Calculations on a neutral native Bi interstitial (Bi_i) in Bi2Pd9Pt (P4/mmm) (24-atom cell) with r²SCAN (remark: doubtful: the result may have an error that comes from the set-up or the analysis) yield a maximum displacement of a host atom from its unrelaxed position of 2.510 Å.

With SevenNet-0 (machine-learned potential), we obtain for Br substituting for Se (site 5 of 5) in Hf2TiSSe5 (Cm) (1 in 15) (remark: doubtful: it includes the strain energy of another functional's geometry) a substitutional energy of -0.44 eV.